Relaxed structures from a DFT study of Ag on Zn's site in ZnSe (F-43m)

They can include metastable forms and reference structures, such as a clean host or a free molecule. Learned potentials proposed many of the starting structures, and made any amorphous part.

A periodic cell (AgSe128Zn127, charge -1), relaxed in DD-r2SCAN (15.6% exact exchange):
256
Lattice="-11.328 11.328 11.328 11.328 -11.328 11.328 11.328 11.328 -11.328" pbc="T T T"
Se 9.91 9.913 -9.91
Zn 8.497 11.33 -8.489
Se 7.079 9.912 -7.079
Zn 5.666 5.666 -5.661
Zn 8.497 8.483 -5.677
Zn 5.672 11.336 -5.654
Se 12.748 7.074 -4.252
Se 9.917 9.884 -4.276
Se 4.259 4.249 -4.236
Se 9.91 4.25 -4.247
Se 15.576 4.248 -4.248
Se 7.079 7.081 -4.247
Se 4.25 9.915 -4.245
Se 7.078 12.743 -4.24
Zn 5.671 2.831 -2.825
Zn 11.32 2.834 -2.825
Zn 2.834 5.666 -2.83
Zn 8.497 5.671 -2.83
Zn 14.162 5.662 -2.833
Zn 5.672 8.506 -2.824
Zn 11.333 8.498 -2.837
Zn 2.841 11.336 -2.824
Zn 8.525 11.32 -2.84
Zn 5.655 14.19 -2.84
Se 4.249 1.415 -1.414
Se 9.908 1.413 -1.413
Se 15.576 1.418 -1.417
Se 12.742 4.25 -1.414
Se 7.083 4.252 -1.413
Se 4.248 7.081 -1.416
Se 9.911 7.086 -1.416
Se 1.416 9.912 -1.416
Se 7.078 9.92 -1.417
Se 4.255 12.743 -1.417
Se 1.422 15.576 -1.416
Zn 16.999 0.007 -0.001
Zn 2.832 2.832 0
Zn 8.495 2.832 0
Zn 14.159 2.832 0
Zn 5.665 5.671 0.002
Zn 11.326 5.671 -0.002
Zn 2.818 8.483 0.002
Zn 8.495 8.516 0
Zn 0.007 11.33 0.002
Zn 5.655 11.32 0.03
Zn 2.852 14.16 0
Zn 0.007 16.99 -0.002
Se 4.248 -1.416 1.417
Se 15.587 -1.404 1.417
Se 1.414 1.418 1.418
Se 7.083 1.413 1.413
Se 12.742 1.415 1.414
Se 18.411 1.419 1.42
Se -1.42 4.245 1.42
Se 4.249 4.25 1.414
Se 15.577 4.246 1.418
Se 9.908 4.252 1.413
Se 1.404 7.069 1.417
Se 7.08 7.086 1.416
Se 12.743 7.081 1.417
Se -1.415 9.913 1.415
Se 4.219 9.884 1.422
Se 9.913 9.92 1.417
Se 1.422 12.744 1.416
Se -1.413 15.573 1.413
Se 4.255 15.577 1.417
Se 1.416 18.408 1.417
Se 6.997 12.662 1.499
Zn 11.333 -2.833 2.838
Zn 16.994 -2.829 2.834
Zn 2.834 -0.001 2.83
Zn 8.497 -0.007 2.83
Zn 14.162 0.002 2.834
Zn -0.002 2.83 2.839
Zn 5.671 2.833 2.825
Zn 11.32 2.831 2.825
Zn 16.993 2.834 2.839
Zn -2.834 5.662 2.839
Zn 2.829 5.662 2.834
Zn 8.493 5.671 2.83
Zn 14.156 5.666 2.83
Zn -0.003 8.493 2.834
Zn 5.658 8.498 2.838
Zn 11.319 8.506 2.824
Zn 2.833 11.323 2.838
Zn 8.466 11.32 2.84
Zn 5.655 14.131 2.84
Zn 0.007 14.158 2.83
Zn 2.841 16.984 2.824
Zn 0.001 19.821 2.83
Se 1.42 -1.42 4.242
Se 7.079 -1.416 4.248
Se 4.259 1.416 4.237
Se 9.91 1.415 4.247
Se 15.576 1.416 4.249
Se 1.415 4.248 4.249
Se 7.081 4.25 4.247
Se 12.732 4.249 4.237
Se -1.416 7.08 4.249
Se 9.912 7.081 4.248
Se -1.415 12.746 4.247
Se 1.416 15.576 4.248
Se -1.416 18.397 4.237
Se 9.917 -4.219 4.277
Se 15.582 -4.243 4.253
Se 12.748 -1.409 4.253
Se -1.417 1.416 4.254
Se -4.248 4.248 4.254
Se 4.243 7.074 4.253
Se 1.409 9.908 4.253
Se 7.074 9.884 4.277
Se 4.219 12.739 4.277
Zn 11.333 -5.658 5.663
Zn 2.836 -2.836 5.66
Zn 8.497 -2.819 5.677
Zn 14.164 -2.827 5.669
Zn 0.005 -0.005 5.666
Zn 5.666 -0.001 5.661
Zn 11.329 0.002 5.667
Zn -2.832 2.832 5.684
Zn 2.845 2.831 5.651
Zn 8.495 2.832 5.664
Zn 14.146 2.834 5.651
Zn -0.009 5.656 5.674
Zn 5.662 5.662 5.667
Zn 11.325 5.666 5.661
Zn -2.834 8.509 5.651
Zn 2.827 8.492 5.669
Zn 8.494 8.483 5.677
Zn -0.003 11.327 5.667
Zn 5.658 11.323 5.663
Zn -2.832 14.16 5.664
Zn 2.818 14.159 5.677
Zn 0.001 16.99 5.661
Se 7.079 -4.248 7.08
Se 12.748 -4.243 7.087
Se 4.254 -1.42 7.076
Se 9.912 -1.404 7.092
Se 1.444 1.411 7.052
Se 7.078 1.418 7.081
Se 12.744 1.416 7.08
Se -1.415 4.249 7.088
Se 4.247 4.248 7.08
Se 9.913 4.246 7.081
Se 15.547 4.254 7.052
Se -4.254 7.109 7.052
Se 1.413 7.078 7.083
Se 7.079 7.069 7.092
Se 12.737 7.085 7.076
Se -1.416 9.912 7.08
Se 4.243 9.908 7.087
Se 9.912 9.912 7.08
Se -4.247 12.743 7.081
Se 1.404 12.744 7.092
Se 7.079 12.744 7.074
Zn 8.497 -5.666 8.489
Zn 5.666 -2.835 8.495
Zn 11.329 -2.829 8.498
Zn 2.83 -0.005 8.491
Zn 8.494 0.007 8.503
Zn 0.008 2.803 8.488
Zn 5.656 2.83 8.498
Zn 11.335 2.834 8.498
Zn -2.862 5.672 8.488
Zn 2.822 5.656 8.504
Zn 8.497 5.657 8.503
Zn 14.161 5.67 8.491
Zn -5.67 8.495 8.491
Zn -0.009 8.486 8.504
Zn 5.662 8.493 8.498
Zn 11.325 8.499 8.495
Zn -2.834 11.321 8.498
Zn 2.828 11.327 8.498
Zn 8.493 11.33 8.489
Zn 5.665 14.158 8.489
Se -1.334 1.334 9.83
Se -4.331 4.331 9.83
Se 9.908 -9.909 9.909
Se 7.083 -7.083 9.909
Se 12.742 -7.081 9.911
Se 4.259 -4.259 9.912
Se 9.91 -4.249 9.911
Se 1.444 -1.444 9.907
Se 7.078 -1.415 9.914
Se 4.242 1.416 9.912
Se 9.915 1.419 9.915
Se 1.408 4.249 9.911
Se 7.076 4.245 9.915
Se -7.109 7.109 9.907
Se -1.415 7.072 9.911
Se 4.247 7.08 9.912
Se 9.913 7.079 9.914
Se -4.248 9.906 9.912
Se 1.415 9.912 9.912
Se 7.081 9.913 9.911
Zn 11.32 -11.32 11.33
Zn 8.495 -8.496 11.328
Zn 5.671 -5.671 11.33
Zn 11.32 -5.671 11.327
Zn 2.845 -2.845 11.327
Zn 8.495 -2.832 11.328
Zn 0.008 -0.008 11.299
Zn 5.656 0.002 11.326
Ag -2.832 2.832 11.328
Zn 2.811 2.832 11.328
Zn 8.495 2.832 11.328
Zn -5.673 5.672 11.299
Zn 5.656 5.662 11.33
Zn -8.51 8.509 11.327
Zn -2.832 8.476 11.328
Zn 2.845 8.509 11.33
Zn 8.495 8.496 11.328
Zn -5.663 11.321 11.326
Zn -0.002 11.321 11.33
Zn 0.008 5.672 11.358
Se 7.081 -4.249 12.746
Se 4.247 -1.416 12.745
Se 1.408 1.415 12.745
Se 7.076 1.419 12.741
Se 4.241 4.248 12.744
Se -4.25 7.072 12.745
Se 1.444 7.109 12.75
Se 7.078 7.079 12.742
Se -1.417 9.906 12.744
Se -1.334 4.331 12.827
Zn 5.662 -2.829 14.158
Zn 2.822 0.008 14.152
Zn 8.497 0.007 14.153
Zn 5.656 2.834 14.158
Zn 0.008 2.862 14.168
Zn -2.803 5.672 14.168
Zn 2.83 5.67 14.166
Zn 8.494 5.657 14.153
Zn -5.656 8.486 14.152
Se 4.243 -4.243 15.57
Se 1.413 -1.413 15.574
Se 7.079 -1.404 15.565
Se -1.415 1.415 15.568
Se 4.247 1.416 15.576
Se -4.25 4.249 15.568
Se 7.078 4.246 15.575
Se 1.444 4.254 15.605
Se -7.078 7.078 15.574
Zn 5.658 -5.658 16.994
Zn 2.827 -2.827 16.988
Zn -0.009 0.008 16.982
Zn 5.662 0.002 16.989
Zn -2.833 2.832 16.972
Zn 2.845 2.834 17.005
Zn -5.656 5.656 16.982
Se 4.243 -1.409 18.404
Se 1.415 1.416 18.408
Se -1.417 4.248 18.402
Zn 2.829 0.002 19.823
Zn -0.002 2.834 19.817
Se 1.404 -1.404 21.24

A periodic cell (AgSe128Zn127, net moment 1 μB), relaxed in r2SCAN:
256
Lattice="-11.3332 11.3332 11.3332 11.3332 -11.3332 11.3332 11.3332 11.3332 -11.3332" pbc="T T T"
Zn 5.664 5.664 -5.664
Zn 8.498 8.498 -5.676
Se 15.574 4.256 -4.254
Se 7.084 7.084 -4.253
Se 12.747 7.089 -4.262
Se 9.918 9.919 -4.266
Se 7.089 12.748 -4.262
Se 4.255 15.574 -4.254
Se 9.917 4.248 -4.249
Se 4.25 4.25 -4.243
Se 4.247 9.918 -4.249
Zn 5.673 2.837 -2.83
Zn 11.334 2.834 -2.831
Zn 16.989 2.841 -2.834
Zn 2.836 5.674 -2.83
Zn 8.505 5.672 -2.837
Zn 14.159 5.675 -2.838
Zn 5.671 8.506 -2.837
Zn 11.332 8.505 -2.844
Zn 2.833 11.334 -2.831
Zn 8.505 11.332 -2.844
Zn 5.674 14.159 -2.838
Zn 2.841 16.989 -2.834
Se 4.26 1.425 -1.413
Se 9.917 1.418 -1.414
Se 15.578 1.42 -1.415
Se 1.424 4.261 -1.413
Se 7.092 4.258 -1.418
Se 12.747 4.256 -1.418
Se 4.257 7.092 -1.418
Se 9.92 7.09 -1.421
Se 1.417 9.917 -1.414
Se 7.09 9.921 -1.421
Se 4.256 12.748 -1.418
Se 1.419 15.579 -1.415
Ag 0 0 0.001
Zn 5.669 0 0.001
Zn 11.333 0 0.001
Zn 16.996 0 0.001
Zn 8.502 2.839 0.002
Zn 14.163 2.839 0
Zn 2.885 2.885 0.007
Zn -0.001 5.67 0.001
Zn 5.695 5.696 -0.004
Zn 11.333 5.674 0.001
Zn 2.838 8.503 0.002
Zn 8.512 8.513 -0.001
Zn -0.001 11.333 0.001
Zn 5.673 11.333 0.001
Zn 2.838 14.164 0
Zn -0.001 16.996 0.001
Se 7.087 1.42 1.416
Se 12.748 1.418 1.416
Se 18.405 1.425 1.414
Se 1.513 1.513 1.447
Se 4.293 4.294 1.425
Se 9.918 4.256 1.419
Se 15.574 4.258 1.419
Se 1.419 7.087 1.416
Se 7.102 7.103 1.422
Se 12.745 7.09 1.422
Se 4.255 9.918 1.419
Se 9.922 9.922 1.424
Se 1.417 12.749 1.416
Se 7.09 12.746 1.422
Se 4.257 15.574 1.419
Se 1.424 18.405 1.414
Zn 11.334 -2.834 2.832
Zn 2.847 0.013 2.816
Zn 8.501 0.001 2.831
Zn 14.164 -0.001 2.831
Zn 19.818 -0.013 2.816
Zn 0.012 2.848 2.816
Zn 5.676 2.841 2.835
Zn 11.331 2.834 2.832
Zn 16.992 2.837 2.832
Zn 2.841 5.677 2.835
Zn 8.506 5.675 2.84
Zn 14.16 5.672 2.838
Zn 0 8.502 2.831
Zn 5.674 8.507 2.84
Zn 11.334 8.505 2.845
Zn 2.833 11.332 2.832
Zn 8.505 11.334 2.845
Zn -0.002 14.165 2.831
Zn 5.671 14.161 2.838
Zn 2.836 16.992 2.832
Zn -0.013 19.818 2.816
Se 1.413 -1.414 4.218
Se 7.087 -1.417 4.248
Se 12.748 -1.416 4.25
Se -1.414 1.413 4.218
Se 9.917 1.416 4.25
Se 15.578 1.416 4.248
Se -1.417 7.087 4.248
Se 1.416 9.918 4.25
Se -1.417 12.749 4.25
Se 1.416 15.579 4.248
Se 15.574 -4.256 4.255
Se 9.917 -4.248 4.25
Se 18.4 -1.422 4.253
Se 4.265 1.422 4.253
Se 12.748 4.248 4.25
Se 1.421 4.265 4.253
Se 7.091 4.256 4.255
Se 4.255 7.092 4.255
Se 9.918 7.09 4.263
Se -4.248 9.918 4.25
Se 7.089 9.918 4.263
Se 4.247 12.748 4.25
Se -4.257 15.574 4.255
Se -1.422 18.401 4.253
Zn 2.825 -2.825 5.645
Zn -0.001 0 5.64
Zn -2.826 2.825 5.645
Zn 5.664 -5.664 5.665
Zn 11.334 -5.661 5.668
Zn 8.501 -2.831 5.666
Zn 14.164 -2.832 5.668
Zn 5.672 -0.001 5.666
Zn 11.333 0 5.667
Zn 16.993 0.001 5.666
Zn 2.834 2.835 5.658
Zn 8.502 2.832 5.668
Zn 14.164 2.831 5.666
Zn -5.665 5.664 5.665
Zn -0.002 5.673 5.666
Zn 5.668 5.669 5.669
Zn 11.331 5.66 5.668
Zn -2.832 8.501 5.666
Zn 2.831 8.502 5.668
Zn 8.507 8.508 5.689
Zn -5.661 11.334 5.668
Zn -0.001 11.333 5.667
Zn 5.66 11.332 5.668
Zn -2.832 14.164 5.668
Zn 2.83 14.165 5.666
Zn 0.001 16.994 5.666
Se 9.911 -7.068 7.082
Se 7.077 -4.241 7.079
Se 12.749 -4.246 7.086
Se 4.243 -1.415 7.071
Se 9.916 -1.415 7.085
Se 1.414 1.414 7.067
Se 7.085 1.415 7.084
Se 12.749 1.415 7.085
Se -1.415 4.243 7.071
Se 4.248 4.249 7.08
Se 9.916 4.246 7.086
Se -4.242 7.077 7.079
Se 1.415 7.085 7.084
Se 7.082 7.083 7.09
Se 12.754 7.068 7.082
Se -7.068 9.912 7.082
Se -1.416 9.917 7.085
Se 4.245 9.916 7.086
Se 9.919 9.92 7.117
Se -4.246 12.75 7.086
Se 1.415 12.75 7.085
Se 7.067 12.755 7.082
Zn 11.32 -8.485 8.518
Zn 8.491 -5.656 8.499
Zn 5.658 -2.826 8.495
Zn 11.332 -2.831 8.503
Zn 2.827 0.001 8.489
Zn 8.499 -0.001 8.503
Zn 0 2.828 8.489
Zn 5.661 2.827 8.497
Zn 11.334 2.831 8.503
Zn -2.827 5.658 8.495
Zn 2.827 5.661 8.497
Zn 8.496 5.659 8.503
Zn -5.657 8.492 8.499
Zn -0.002 8.499 8.503
Zn 5.658 8.496 8.503
Zn 11.345 8.485 8.518
Zn -8.486 11.321 8.518
Zn -2.832 11.332 8.503
Zn 2.831 11.334 8.503
Zn 8.485 11.346 8.519
Se 9.82 -9.82 9.887
Se 7.039 -7.039 9.91
Se 4.23 -4.231 9.912
Se 9.913 -4.246 9.918
Se 1.41 -1.411 9.91
Se 7.076 -1.415 9.915
Se -1.412 1.411 9.91
Se 4.242 1.412 9.912
Se 9.915 1.416 9.919
Se -4.231 4.23 9.912
Se 1.412 4.243 9.912
Se 7.075 4.241 9.915
Se -7.04 7.039 9.91
Se -1.415 7.077 9.915
Se 4.24 7.075 9.915
Se 9.907 7.072 9.92
Se -9.82 9.82 9.887
Se -4.246 9.913 9.918
Se 1.415 9.915 9.919
Se 7.072 9.908 9.92
Zn 8.447 -8.448 11.327
Zn 5.637 -5.638 11.338
Zn 2.82 -2.821 11.336
Zn 8.494 -2.831 11.333
Zn -0.001 0 11.334
Zn 5.659 0 11.334
Zn -2.821 2.82 11.336
Zn 2.82 2.82 11.332
Zn 8.494 2.83 11.335
Zn -5.638 5.637 11.338
Zn 5.637 5.637 11.329
Zn -0.001 5.659 11.334
Zn -8.448 8.448 11.327
Zn 8.447 8.448 11.34
Zn -2.831 8.494 11.333
Zn 2.83 8.494 11.335
Se 9.907 -7.072 12.747
Se 9.915 -1.416 12.749
Se 9.913 4.246 12.75
Se -7.073 9.908 12.747
Se -1.416 9.915 12.749
Se 4.245 9.913 12.75
Se 7.075 -4.241 12.752
Se 4.242 -1.412 12.755
Se 1.41 1.411 12.757
Se 7.076 1.415 12.752
Se -1.413 4.243 12.755
Se 4.23 4.23 12.756
Se 7.038 7.039 12.758
Se -4.242 7.075 12.752
Se 1.414 7.077 12.752
Se 9.819 9.82 12.78
Zn 8.496 -5.659 14.165
Zn 5.661 -2.828 14.171
Zn 2.827 -0.001 14.179
Zn 8.499 0.001 14.165
Zn -0.002 2.828 14.178
Zn 5.658 2.826 14.173
Zn -2.828 5.661 14.171
Zn 2.826 5.658 14.173
Zn 8.491 5.656 14.168
Zn -5.66 8.496 14.165
Zn 5.656 8.492 14.168
Se 7.082 -7.083 15.578
Se 4.249 -4.249 15.587
Se 1.414 -1.414 15.6
Se -1.415 1.414 15.6
Se 4.243 1.415 15.596
Se -4.25 4.249 15.587
Se 1.414 4.244 15.596
Se -7.083 7.083 15.578
Zn 2.834 -2.835 17.01
Zn -0.001 0 17.028
Zn -2.835 2.835 17.01
Zn 2.825 2.825 17.022
Se 1.413 1.414 18.45

A periodic cell (AgSe128Zn127, charge -1), relaxed in r2SCAN:
256
Lattice="-11.3332 11.3332 11.3332 11.3332 -11.3332 11.3332 11.3332 11.3332 -11.3332" pbc="T T T"
Se 9.914 9.918 -9.915
Zn 8.502 11.335 -8.493
Se 7.083 9.917 -7.082
Zn 5.669 5.668 -5.663
Zn 8.501 8.487 -5.68
Zn 5.675 11.342 -5.656
Se 15.583 4.25 -4.251
Se 12.754 7.077 -4.254
Se 9.922 9.888 -4.278
Se 4.261 4.251 -4.238
Se 9.914 4.252 -4.249
Se 7.083 7.084 -4.249
Se 4.252 9.92 -4.247
Se 7.082 12.749 -4.241
Zn 5.674 2.832 -2.826
Zn 11.325 2.835 -2.826
Zn 2.836 5.668 -2.83
Zn 8.502 5.674 -2.831
Zn 14.169 5.664 -2.835
Zn 5.675 8.51 -2.824
Zn 11.339 8.501 -2.839
Zn 2.843 11.342 -2.824
Zn 8.53 11.325 -2.842
Zn 5.657 14.197 -2.842
Se 4.251 1.415 -1.415
Se 9.913 1.413 -1.413
Se 15.584 1.418 -1.418
Se 7.086 4.254 -1.413
Se 12.748 4.252 -1.415
Se 4.25 7.084 -1.416
Se 9.916 7.09 -1.416
Se 1.417 9.917 -1.416
Se 7.082 9.926 -1.417
Se 4.258 12.749 -1.417
Se 1.423 15.583 -1.416
Zn 17.007 0.008 -0.001
Zn 2.833 2.833 0
Zn 8.499 2.833 0
Zn 14.166 2.833 0
Zn 5.668 5.674 0.002
Zn 11.331 5.674 -0.002
Zn 2.819 8.487 0.002
Zn 8.499 8.52 0
Zn 0.007 11.335 0.002
Zn 5.657 11.325 0.031
Zn 2.853 14.167 0
Zn 0.007 16.998 -0.002
Se 4.25 -1.417 1.417
Se 15.594 -1.405 1.417
Se 1.415 1.418 1.418
Se 7.086 1.413 1.413
Se 12.748 1.415 1.415
Se 18.419 1.42 1.42
Se -1.421 4.247 1.42
Se 15.584 4.248 1.418
Se 4.25 4.252 1.415
Se 9.913 4.254 1.413
Se 1.404 7.072 1.417
Se 7.083 7.09 1.417
Se 12.749 7.084 1.417
Se -1.416 9.918 1.415
Se 4.221 9.888 1.423
Se 9.917 9.926 1.418
Se 1.423 12.75 1.417
Se -1.414 15.58 1.413
Se 4.258 15.584 1.418
Se 1.417 18.416 1.417
Se 7.002 12.67 1.497
Zn 11.339 -2.834 2.839
Zn 17.002 -2.83 2.835
Zn 2.836 -0.002 2.831
Zn 8.502 -0.007 2.832
Zn 14.169 0.003 2.835
Zn -0.002 2.831 2.841
Zn 5.674 2.835 2.826
Zn 11.325 2.832 2.826
Zn 17.001 2.836 2.841
Zn -2.836 5.665 2.841
Zn 2.83 5.664 2.835
Zn 8.497 5.674 2.832
Zn 14.163 5.668 2.831
Zn -0.003 8.497 2.835
Zn 5.66 8.501 2.839
Zn 11.324 8.51 2.825
Zn 2.834 11.327 2.839
Zn 8.469 11.325 2.842
Zn 5.657 14.136 2.842
Zn 0.007 14.164 2.832
Zn 2.843 16.991 2.825
Zn 0.001 19.83 2.831
Se 1.421 -1.421 4.243
Se 7.083 -1.417 4.25
Se 4.261 1.416 4.238
Se 9.914 1.415 4.249
Se 7.084 4.252 4.249
Se 12.738 4.251 4.238
Se 9.916 7.084 4.25
Se -1.416 12.752 4.249
Se 1.417 15.583 4.25
Se -1.417 18.405 4.238
Se 9.922 -4.221 4.279
Se 15.589 -4.245 4.255
Se 12.754 -1.41 4.255
Se -1.417 1.417 4.257
Se 15.583 1.417 4.251
Se -4.25 4.25 4.257
Se 1.416 4.25 4.251
Se -1.417 7.083 4.251
Se 4.245 7.077 4.255
Se 1.41 9.912 4.255
Se 7.077 9.888 4.279
Se 4.221 12.744 4.279
Zn 11.339 -5.66 5.666
Zn 2.838 -2.838 5.662
Zn 8.501 -2.82 5.68
Zn 14.171 -2.828 5.672
Zn 0.005 -0.006 5.668
Zn 5.669 -0.002 5.663
Zn 11.334 0.003 5.67
Zn -2.834 2.833 5.687
Zn 2.846 2.831 5.653
Zn 8.499 2.833 5.667
Zn 14.152 2.835 5.653
Zn -0.009 5.658 5.677
Zn 5.664 5.664 5.67
Zn 11.33 5.668 5.663
Zn -2.836 8.514 5.653
Zn 2.828 8.495 5.672
Zn 8.497 8.487 5.68
Zn -0.003 11.332 5.67
Zn 5.66 11.327 5.666
Zn -2.834 14.167 5.667
Zn 2.819 14.165 5.68
Zn 0.001 16.997 5.663
Se 7.083 -4.25 7.083
Se 12.754 -4.245 7.09
Se 4.256 -1.421 7.079
Se 9.917 -1.405 7.095
Se 1.445 1.411 7.055
Se 7.081 1.418 7.084
Se 12.75 1.417 7.084
Se 9.917 4.249 7.084
Se -1.416 4.251 7.092
Se 4.249 4.25 7.084
Se 15.554 4.256 7.055
Se -4.256 7.112 7.055
Se 1.413 7.08 7.086
Se 7.082 7.072 7.095
Se 12.743 7.088 7.079
Se -1.417 9.916 7.084
Se 4.245 9.912 7.09
Se 9.916 9.917 7.083
Se -4.249 12.749 7.084
Se 1.404 12.749 7.095
Se 7.083 12.75 7.077
Zn 8.502 -5.668 8.493
Zn 5.669 -2.836 8.498
Zn 11.334 -2.83 8.503
Zn 2.832 -0.006 8.494
Zn 8.498 0.008 8.508
Zn 0.008 2.803 8.491
Zn 5.659 2.831 8.502
Zn 11.34 2.836 8.502
Zn -2.864 5.675 8.491
Zn 2.822 5.658 8.509
Zn 8.501 5.659 8.508
Zn 14.167 5.673 8.494
Zn -5.673 8.499 8.494
Zn -0.009 8.49 8.509
Zn 5.664 8.497 8.503
Zn 11.33 8.503 8.498
Zn -2.836 11.326 8.502
Zn 2.83 11.332 8.503
Zn 8.497 11.335 8.493
Zn 5.668 14.164 8.493
Se -1.337 1.336 9.836
Se -4.331 4.33 9.836
Se 9.913 -9.913 9.913
Se 7.086 -7.086 9.913
Se 12.748 -7.085 9.915
Se 4.261 -4.262 9.916
Se 9.914 -4.251 9.915
Se 1.445 -1.445 9.911
Se 7.081 -1.415 9.918
Se 4.243 1.417 9.917
Se 9.92 1.42 9.92
Se 7.079 4.247 9.92
Se 1.407 4.251 9.916
Se -7.112 7.112 9.911
Se -1.416 7.074 9.916
Se 4.249 7.083 9.917
Se 9.917 7.082 9.918
Se -4.25 9.91 9.917
Se 1.416 9.916 9.917
Se 7.084 9.918 9.915
Zn 11.325 -11.326 11.335
Zn 8.499 -8.5 11.333
Zn 5.674 -5.674 11.335
Zn 11.325 -5.674 11.332
Zn 2.846 -2.847 11.331
Zn 8.499 -2.833 11.333
Zn 0.008 -0.009 11.303
Zn 5.659 0.002 11.331
Ag -2.834 2.833 11.333
Zn 2.813 2.834 11.333
Zn 8.499 2.833 11.333
Zn -5.676 5.675 11.303
Zn 5.659 5.665 11.336
Zn -8.514 8.514 11.331
Zn -2.834 8.48 11.333
Zn 2.846 8.514 11.335
Zn 8.499 8.5 11.333
Zn -5.665 11.326 11.331
Zn -0.002 11.326 11.336
Zn 0.008 5.676 11.364
Se 7.079 1.42 12.747
Se 4.243 4.25 12.75
Se 7.081 7.082 12.748
Se -1.417 9.91 12.75
Se 7.084 -4.251 12.751
Se 4.249 -1.416 12.75
Se 1.407 1.416 12.751
Se -1.337 4.331 12.83
Se -4.251 7.074 12.751
Se 1.445 7.112 12.756
Zn 5.664 -2.83 14.164
Zn 2.822 0.009 14.158
Zn 8.501 0.008 14.159
Zn 5.659 2.836 14.165
Zn 0.008 2.864 14.175
Zn -2.803 5.676 14.175
Zn 2.832 5.673 14.173
Zn 8.498 5.659 14.159
Zn -5.658 8.49 14.158
Se 4.245 -4.245 15.577
Se 1.413 -1.413 15.58
Se 7.082 -1.405 15.571
Se -1.416 1.416 15.574
Se 4.249 1.417 15.583
Se 7.081 4.249 15.582
Se -4.251 4.251 15.574
Se 1.445 4.256 15.612
Se -7.081 7.08 15.58
Zn 5.66 -5.66 17.001
Zn 2.828 -2.828 16.995
Zn -0.009 0.009 16.99
Zn 5.664 0.003 16.997
Zn -2.834 2.834 16.98
Zn 2.846 2.836 17.013
Zn -5.658 5.658 16.99
Se 4.245 -1.41 18.412
Se 1.416 1.417 18.416
Se -1.417 4.25 18.41
Zn 2.83 0.003 19.831
Zn -0.002 2.836 19.826
Se 1.404 -1.405 21.249
